First-principles data

Within r²SCAN, Co$_{2}$SiTi [Fm-3m] is found to have a magnetic moment of 0.50 μB/atom. Measurements on Co2SiTi (Fm-3m) find a saturation moment per atom of 0.49 μB (L2_1).
Heusler Ni2MnSb [Fm-3m] was studied in r²SCAN, where its magnetic moment equals 1.08 μB/atom. Measurements on Ni2MnSb (Fm-3m) find a saturation moment per atom of 0.88 μB (L2_1).
Within r²SCAN, GaMn$_{3}$Ni$_{4}$ [P4/mmm] is found to have a magnetic moment of 1.79 μB/atom.
L21 MnNi$_{2}$Sn was studied in r²SCAN, where its magnetic moment equals 1.11 μB/atom. Measurements on MnNi2Sn (Fm-3m) find a saturation moment per atom of 1.01 μB (L21).
Fe$_{6}$MnN$_{2}$Pt [I4/mmm] was studied in r²SCAN, where its magnetic moment equals 2.05 μB/atom.
Within r²SCAN, FK$_{3}$MoO$_{4}$ [R3m] is found to have a magnetic moment of 0.00 μB/atom.
Within r²SCAN, MnNiZn [I4mm] is found to have a magnetic moment of 1.44 μB/atom.
Within r²SCAN, AsCsSr [P4/nmm] is found to have a magnetic moment of 0.00 μB/atom.
Br$_{2}$Ca$_{2}$Co$_{15}$ [P-3] was studied in r²SCAN (remark: the magnetic order is undecided), where its magnetic moment equals 1.42 μB/atom.
Cs$_{2}$Mn$_{3}$Te$_{4}$ [Ibam] was studied in r²SCAN, where its magnetic moment equals 0.00 μB/atom.
Within r²SCAN, orthorhombic perovskite O$_{3}$SrTc [Pnma] is found to have a magnetic moment of 0.00 μB/atom.
AlBaCaF$_{7}$ [P-42$_{1}$m] was studied in r²SCAN, where its magnetic moment equals 0.00 μB/atom.